Calculations on the reaction Ge-Se + NH3 → Ge-NH2 + H-Se of one molecule with one Ge-Se bond in amorphous GeSe2 (at one 2.38 Å bond picked as typical, with the attacked Ge bonded to 4 Se, and the leaving Se to 2 Ge at an angle of 80° to the bond, with the molecule beside it, before it reacts) with r2SCAN+rVV10 (remark: a learned potential made the glass) yield a Bader effective charge of the Ge being attacked of 1.02 e, a QTAIM charge of the leaving Se atom of -0.51 e, a QTAIM charge of the molecule's N atom of -1.19 e and a net Bader charge on the transferring H of 0.40 e.